Simulation summary

When orthorhombic MgLa2O4 (space group Imma) is calculated with DFT (PBEsol), the ΔEf is -3.09 eV per atom.

We ran DFT (r2SCAN) on cubic ordered Mg0.5Zn0.5Cu (space group Fm-3m) and found that its density of states N(E) averaged over approximately EF ± 0.2 eV is 0.252 states/eV per atom and its average vF is 12.74 10⁵ m/s.

We ran hybrid DFT (HSE06) on hexagonal Fe3Ni3Sb2As (space group P-6) (remark: not the ground state) and found that its total magnetic moment per atom is 0.88 μB per atom.

We ran PBEsol+D3(BJ) on trigonal Ga3AlP2As2 (space group P3m1) (remark: doubtful: it includes the strain energy of another functional's geometry) and found that its ΔEf is -0.33 eV per atom.